We ran PET-OMAD-S (machine-learned potential) on ZrPtPd2 in P4/mmm (remark: without LO-TO splitting) and found that its highest-frequency Γ mode without LO–TO splitting is 188 cm-1.